Simulation summary

crystal  space group  system  functional  result
InGeP  P63mc, no. 186  (11-20)-plane biaxial strain: -4.5%, cell clamped out of plane  PBEsol  mean density of states in a window of roughly ±0.2 eV centred on EF 0.408 states/eV per atom; average in-plane stress (σxx + σyy)/2 (tensile > 0) -5.924 GPa
SnRh2Ba  Pmmn, no. 59  -  r²SCAN+D3(BJ)+SOC  mean density of states in a window of roughly ±0.2 eV centred on EF 0.557 states/eV per atom; energy relative to the R-3m phase 15.52 meV atom⁻¹
IrZrSr2O6  C2/m, no. 12  under 6 GPa  LDA  mean density of states in a window of roughly ±0.2 eV centred on EF 0.537 states/eV per atom; largest single-site spin moment (m_max) 0.001 μB
Ir7Ni  Fm-3m  +3% uniaxial strain along [110]  OFR2  mean density of states in a window of roughly ±0.2 eV centred on EF 1.029 states/eV per atom; spin polarization around the Fermi energy -1.60 %; largest single-site spin moment (m_max) 0.968 μB